Simulation summary

Y₂LuAlN (P4/mmm, tetragonal) by MACE-MPA-0 (machine-learned potential) -> formation energy referenced to the Pm3̄m phases of Y₃AlN and Lu₃AlN 4.449 meV/atom